Calculated properties

* dissociation of adsorbed SiBrI into SiBr* and I* on Si-terminated C54 TiSi2(111): r²SCAN+rVV10//rev-vdW-DF2 (remark: the same calculation in rev-vdW-DF2 missed its lab check; no saddle, as the path falls straight to the products) Ea along the proposed path (from the adsorbed reactant) 0.26 eV
* reaction NiCp(NO)* → Ni(cyclo[CCHCHCHCH])(NO)* + H* on Ni-terminated δ-Ni2Si(100) (axes b < a < c) precovered with 3.8 Cl per nm², 1.05 nm² cell: rev-vdW-DF2 (remark: this method missed its lab check on clean surfaces' barriers; the layer rearranges into a higher form than its reference, and a lower one may exist; an adsorbate's ring lies on the surface, and has nearly left its metal; no saddle was found on the path) Ea along the proposed path (from the adsorbed reactant) 1.51 eV
* decomposition of surface-bound BHI2 to surface-bound BHI and iodine adatom on Mo(110): rev-vdW-DF2 (remark: this method missed its lab check; no saddle, as the path falls straight to the products; further bonds break past the saddle) Ea along the proposed path (from the adsorbed reactant) 0.04 eV, maximum energy along the proposed reaction path, relative to the gas-phase reactant -1.36 eV